{"compound": "Cs1 K2 P1", "space_group": "Fm-3m, no. 225", "method": "r2SCAN+rVV10", "density [g/cm³]": 3.09, "energy above competing phases [meV/atom]": 1, "cohesive energy [eV/atom]": 1.90}
{"compound": "Ac2NiCoO6", "space_group": "P4/mmm", "method": "DFT-r2SCAN", "density [g/cm³]": 9.38, "energy above competing phases [meV/atom]": 22, "cohesive energy [eV/atom]": 5.85, "states at Fermi level [per eV per atom]": 0.24}
{"compound": "La1 Ni1 P2 Sc1", "space_group": "P6_3mc, no. 186", "method": "DFT-r2SCAN", "density [g/cm³]": 5.31, "energy above competing phases [meV/atom]": 7, "cohesive energy [eV/atom]": 5.37, "states at Fermi level [per eV per atom]": 0.03}
{"compound": "Rb2WSe4", "space_group": "C2/m", "method": "DFT-PBE", "density [g/cm³]": 3.98, "energy above competing phases [meV/atom]": 13, "cohesive energy [eV/atom]": 3.75}
{"compound": "Li2 Mg1 Sn3 Yb3", "space_group": "P-6m2, no. 187", "method": "DFT-r2SCAN", "density [g/cm³]": 6.96, "cohesive energy [eV/atom]": 2.93, "states at Fermi level [per eV per atom]": 0.622}
{"compound": "La1 Li1 O5 Re1", "space_group": "C2/c, no. 15", "method": "DFT-r2SCAN", "density [g/cm³]": 6.59, "energy above competing phases [meV/atom]": 55, "cohesive energy [eV/atom]": 5.92}
{"compound": "PbThBr6", "space_group": "R-3", "method": "r2SCAN+rVV10", "density [g/cm³]": 5.35, "energy above competing phases [meV/atom]": 52, "cohesive energy [eV/atom]": 3.87}
{"compound": "tetragonal CsAuI3", "space_group": "I4/mmm", "method": "DFT-r2SCAN", "density [g/cm³]": 5.51, "energy above competing phases [meV/atom]": -48, "cohesive energy [eV/atom]": 2.42}